PET-OMat-S (machine-learned potential) run on Cs3RbAuBr3 (space group Amm2) finished: shear modulus (Hill average) = 5.10 GPa, Young's modulus (Hill average) = 13.07 GPa, highest zone-centre vibration of the computed cell = 80.74 cm⁻¹, energy of mixing from Cs4AuBr3 and Rb4AuBr3 in the Cmmm structure = 3.066 meV/atom, Poisson's ratio (Hill average) = 0.282, longitudinal speed of sound in a polycrystal = 2.077 km/s
r2SCAN run on OsRu3Se8 (space group R-3) finished: shear modulus (Hill average) = 106.6 GPa, Young's modulus (Hill average) = 260.2 GPa, highest zone-centre vibration of the computed cell = 273.8 cm⁻¹, energy of mixing from RuSe2 and OsSe2 in the Pa-3 structure = -0.967 meV/atom, Poisson's ratio (Hill average) = 0.220, longitudinal speed of sound in a polycrystal = 5.822 km/s
PET-OMat-S (machine-learned potential) run on SnGe4SiN8 (space group R3m) finished: shear modulus (Hill average) = 153.7 GPa, Young's modulus (Hill average) = 370.1 GPa, elastic constant C11 = 441.7 GPa, elastic constant C12 = 113.1 GPa, elastic constant C13 = 77.98 GPa, elastic constant C33 = 456.0 GPa
PET-MAD-S 1.6 (machine-learned potential) run on LaScRhSi2 (space group I-4m2) finished: shear modulus (Hill average) = 31.03 GPa, Young's modulus (Hill average) = 83.76 GPa, elastic constant C11 = 119.1 GPa, elastic constant C12 = 82.19 GPa, elastic constant C13 = 74.56 GPa, elastic constant C33 = 135.9 GPa